crystal & symmetry & case & functional & result \\
\hline
Nb1 Pd2 & #71 & at 12 GPa & PBEsol & DOS near E$_{F}$ (about ±0.2 eV) 0.574 states/eV per atom; ⟨v$_{F}$⟩ 5.940 10⁵ m/s \\
Hf1 Ta1 W4 & #12 & - & PBEsol & DOS near E$_{F}$ (about ±0.2 eV) 0.592 states/eV per atom \\
La2InTe & Cmcm & - & r2SCAN & DOS near E$_{F}$ (about ±0.2 eV) 0.641 states/eV per atom \\
Mn2 Sn1 & #189 & - & SCAN+rVV10 & DOS near E$_{F}$ (about ±0.2 eV) 0.646 states/eV per atom; spin polarization P close to the Fermi level -49.54 %; largest local magnetic moment (spin contribution) 3.520 Bohr magnetons \\
Co7 Mo1 & #187 & - & AM05 & DOS near E$_{F}$ (about ±0.2 eV) 0.917 states/eV per atom; spin polarization P close to the Fermi level -33.49 %; largest local magnetic moment (spin contribution) 1.553 Bohr magnetons \\
Ge1 Sb1 Zr6 & #200 & - & PBEsol & DOS near E$_{F}$ (about ±0.2 eV) 1.291 states/eV per atom; Hill shear modulus 45.85 GPa; VRH Young's modulus 121.4 GPa; C11 218.3 GPa; C12 63.30 GPa; C44 31.80 GPa \\
C3 Ge3 Pb2 & #187 & - & MVS & DOS near E$_{F}$ (about ±0.2 eV) 0.363 states/eV per atom \\
Cd1 Cu3 Mg2 Y3 & #38 & ε$_{biax}$ = -2.25% in the (001) plane, all other strains zero & LDA & DOS near E$_{F}$ (about ±0.2 eV) 0.793 states/eV per atom \\
As3 Ga1 In3 P1 & #123 & (001) in-plane biaxial strain of +2.4% & LDA & DOS near E$_{F}$ (about ±0.2 eV) 0.592 states/eV per atom \\
Cu2 Ta1 W3 & #65 & uniaxial strain ∥ [010]: -1.5% & r2SCAN & DOS near E$_{F}$ (about ±0.2 eV) 0.647 states/eV per atom; ΔE vs. the undeformed cell 2.619 meV per atom; applied uniaxial stress (σ > 0 for tension) -3.693 GPa \\
Nb2 Ni7 & #12 & - & PBEsol & DOS near E$_{F}$ (about ±0.2 eV) 0.762 states/eV per atom \\
As1 Sc1 Ti2 & #63 & keeping the ScZr$_{2}$As lattice & HSE06 & DOS near E$_{F}$ (about ±0.2 eV) 0.793 states/eV per atom \\